DFT results

HSE06 gives wurtzite cadmium(II) selenide (-1.5% strain applied along the [11$\bar{2}$0] axis) a theoretical E$_g$ (direct) of 1.522 eV. Experimentally, unstrained CdSe (P63mc) has a band gap of 1.74 eV (300 K).